Simulation summary

Within r2SCAN+rVV10, Li2VCl6 in R-3 (orbitals: Cl Li V) is found to have a Cl s-orbital character of the CBM in the freestanding monolayer of 0.00 %, a Cl p contribution to the monolayer conduction band minimum of 15 %, a Li s-orbital character of the CBM in the freestanding monolayer of 2 %, a V s-orbital character of the CBM in the freestanding monolayer of 0.00 % and a V d-orbital contribution to the CBM of an isolated layer of 82 %.